{"compound": "AgHg2GaSe3S", "space_group": "Cm", "method": "PET-OMat-S+D3(BJ) (machine-learned potential)", "cell volume per atom [A^3/atom]": 26.1}
{"compound": "Sr2RuAlO6 (strontium ruthenium aluminum oxide)", "space_group": "Fm-3m", "system": "(001) biaxial strain, ε = +1.5%", "method": "LDA", "remark": "not the ground state", "average DOS within approximately ±0.2 eV of the Fermi level [states/eV per atom]": 0.485, "spin polarisation of the electronic states near the Fermi level [%]": -1.84, "max. atomic spin moment m_s [Bohr magnetons]": 1.098}
{"compound": "TiGeO4", "space_group": "Cmmm", "system": "uniaxial strain ∥ [001]: +1.5%", "method": "PBEsol", "strain energy [meV per atom]": 2.686, "σ (uniaxial, tension positive) [GPa]": 5.896}
{"compound": "HfZrV2Ge2 (hafnium zirconium vanadium germanide)", "space_group": "I4mm", "method": "r2SCAN", "remark": "without LO-TO splitting", "highest phonon wavenumber at q = 0 (without LO–TO splitting) [cm⁻¹]": 290}
{"compound": "W3S8O", "space_group": "Cmmm", "method": "r2SCAN", "average DOS within approximately ±0.4 eV of the Fermi level [states/eV per atom]": 0.462, "frequency of the highest optical mode at Γ in the computed cell [cm⁻¹]": 503.4}
{"compound": "Sc5YN6 (scandium yttrium nitride)", "space_group": "P2/m", "method": "r2SCAN", "mean distance between the yttrium site and the 6 closest atoms [Å]": 2.349}
{"compound": "FrPb2F5 (francium lead fluoride)", "space_group": "I4/mmm", "method": "PBEsol", "remark": "without LO-TO splitting", "highest phonon wavenumber at q = 0 (without LO–TO splitting) [cm⁻¹]": 296}
{"compound": "Sr2AuSb (strontium gold antimonide)", "space_group": "Fm-3m", "method": "HSE06", "calculated direct gap E_g,dir [eV]": 0.982}